Calculated properties

crystal; symmetry; case; method; remark; result
Cs2Hg2Br2I3Cl; Pm; +1.6% uniaxial strain along [001]; hybrid DFT (HSE06); doubtful: it relaxed to a cell whose proportions differ from the given one's by over 8%; average volume per atom 49.8 Å3/atom
Ge2MnTe4; R-3m; -; mBEEF; doubtful: it includes the strain energy of another functional's geometry; formation energy -0.16 eV/atom
Zr4Ti2BSb2; Amm2; biaxially strained by +1% in the (100) plane; DFT (r2SCAN); -; "longest Zr–X distance (X = first-shell neighbor) 3.109 angstrom; εzz (z normal to the (100) plane) -0.942 %"
HfAu4Zn; C2/m; -; DFT-PBEsol; -; calculated E_gap 0.00 eV
Ba2AsTaO6; Fm-3m; -; DFT (r2SCAN); -; average volume per atom 14.3 Å3/atom
HfZr2TiO8; C222; biaxially strained by -1.5% in the (010) plane; GW (G0W0@r²SCAN); -; calculated Eg^dir 5.184 eV
Mn2Ga3; P-3m1; -3.6% biaxial strain in the (0001) plane, other dimensions held; PET-OMat-S (machine-learned potential); -; "E_strain 30.67 meV per atom; mean in-plane stress (negative in compression) -9.394 GPa"
ordered InAs0.2Sb0.8; R3m; under biaxial strain of +4.5% in the (0001) plane, other dimensions fixed; optB88-vdW; -; calculated E_gap 0.00 eV
CrPt2Cu; P4/mmm; -; PBEsol+SOC; -; net spin moment 0.00 Bohr magnetons per atom
C8H7BrO2; P-1; -; HSE06+D3(BJ); doubtful; mh* (harmonic average over directions) 3.202 mₑ
NbMoSi; Pnma; under 5 GPa pressure; OFR2; -; DOS near EF (about ±0.4 eV) 0.662 states/eV per atom
C6H2Br2N2O; P212121; -; DFT (LDA); doubtful: it includes the strain energy of another functional's geometry; formation energy 0.04 eV/atom
Sr3MgFe2O9; P-3m1; -; vdW-DF-C09; -; calculated E_gap 0.50 eV
BaCa2GaO4F; I4/mcm; -; hybrid DFT (HSE06); -; average volume per atom 13.7 Å3/atom
Ca7In3O2; Cmmm; at 0.5 GPa; DFT (r2SCAN); -; "lattice constant a 4.800 angstrom; b lattice parameter 23.84 angstrom; unit cell dimension c 4.922 angstrom; ρ_calc 3.873 g/cm3; average nearest-neighbor distance ⟨dNN⟩ 2.603 angstrom; shortest O–neighbor distance in the first coordination shell 2.335 angstrom"
Ni5ZnAl2; Cmmm; -; PET-OMat-S (machine-learned potential); -; formation energy -0.46 eV/atom